Calculated properties

When monoclinic AlAgGeS₄ (C2) is calculated with r2SCAN, the median photon energy of the optical transitions is 6.265 eV and the energy relative to the ordered I4̄ structure is 51.26 meV per atom.
When rhombohedral Cu₄AgPt₂ (R3m) is calculated with PBEsol, the density of electronic states g(E) within roughly 0.2 eV on either side of the Fermi level is 0.339 states/eV per atom.
When monoclinic In₃BN₂As₂ (Cm) is calculated with MS2 (remark: doubtful: it includes the strain energy of another functional's geometry), the formation energy from the elements is 0.07 eV atom⁻¹.
When cubic Al₂La₆O (Fm3̄m) is calculated with LDA, the density of electronic states g(E) within roughly 0.2 eV on either side of the Fermi level is 0.944 states/eV per atom.